r2SCAN+rVV10 run on Ni2GaO4 (No. 141) finished: density of states within about 0.4 eV of the Fermi energy = 0.400 states/eV per atom, spin polarisation of the electronic states near the Fermi level = 95.42 %, maximum local spin moment = 1.353 μB